Calculated properties

r2SCAN meta-GGA run on cubic HfZr₃O [Pm3̄m, no. 221] finished: electron-phonon mass enhancement parameter λ = 0.431, electron MFP at 300 K = 5.319 nm
GGA-PBEsol run on A15 Ti₃Au finished: electron-phonon mass enhancement parameter λ = 0.393, electron MFP at 300 K = 3.871 nm